DFT results

## TiAlCu3 [R-3m], R-3m order with 37% unlike pairs
PBEsol results
density of states within about 0.4 eV of the Fermi level: 0.574 states/eV per atom

## Mg$_3$Sn$_3$Se$_4$Te$_2$ [C2/m]
r2SCAN results
density of states within about 0.4 eV of the Fermi level: 0.057 states/eV per atom